First-principles data

[DFT-r2SCAN] RbLiCd3S4(10-1) surface (Cm): surface energy = 0.38 J/m2
[DFT-r2SCAN] ZnBeGe2N4(100) surface (Pc): surface energy = 1.94 J/m2
[DFT-r2SCAN] γ-Mg2GeO4(310) surface: surface energy = 2.00 J/m2
[r2SCAN+rVV10] Mg2HgTe2Se(100) surface (Cmc21): surface energy = 0.39 J/m2
[DFT-r2SCAN] Sc2Re2B2C(11-2) surface (C2/m): surface energy = 2.47 J/m2
[DFT-r2SCAN] Ti3NbIn2C2(10-11) surface (P3m1): surface energy = 2.04 J/m2
[DFT-r2SCAN] beta-TeO3(01-15) surface: surface energy = 1.56 J/m2
[DFT-r2SCAN] HfMoSi(101) surface (Pnma): surface energy = 2.51 J/m2
[DFT-r2SCAN] GdNi2B2 (C2/c), (11-1) surface: surface energy = 1.73 J/m2
[DFT-r2SCAN] LiCa3OsO6(11-20) surface (R-3c): surface energy = 1.12 J/m2
[r2SCAN+U] double perovskite Sr2CrSbO6(31-1) surface (C2/m): surface energy = 1.49 J/m2
[DFT-r2SCAN] AgCuZnGeTe4(121) surface (I-4): surface energy = 0.35 J/m2
[DFT-r2SCAN] MnFePd6(100) surface (P4/mmm): surface energy = 1.77 J/m2
[r2SCAN+rVV10] BaHgS2(120) surface (Pmc21): surface energy = 0.60 J/m2
[r2SCAN+rVV10] Ca2C3(010) surface (C2/m): surface energy = 0.85 J/m2
[DFT-r2SCAN] Al2TeSe2(110) surface (I41md) (remark: may be polar): surface energy = 0.61 J/m2
[DFT-r2SCAN] Mn2FeB2(111) surface (P4/mbm): surface energy = 2.90 J/m2
[DFT-r2SCAN] monazite-type TbPO4(031) surface: surface energy = 0.84 J/m2
[DFT-r2SCAN] Sr3SiO5 (I4/mcm), (101) surface (remark: may be polar): surface energy = 1.38 J/m2
[DFT-PBEsol] Cd2Ge2Sb3N(201) surface (C2): surface energy = 0.47 J/m2
[r2SCAN+rVV10] Zr4Ir (I4/m), (121) surface: surface energy = 1.86 J/m2
[r2SCAN+rVV10] CuSbSe(100) surface (Pnma): surface energy = 0.50 J/m2
[DFT-r2SCAN] Cr3Si-type Ti3Pt(310) surface: surface energy = 2.30 J/m2
[DFT-r2SCAN] MnNi6Al(112) surface (P4/mmm): surface energy = 2.14 J/m2